Computed values

formula  space group  functional  cell volume per atom [Å³ per atom]
ZrMoN2  Amm2  r2SCAN+D3(BJ)+SOC  11.0
Al4Se3S2  C2/m, #12  DFT-LDA  18.9
LaLuCo2Si2  Imma, #74  DFT (PBEsol)  17.7
HfTeH2  R3m  DFT (r2SCAN)  13.8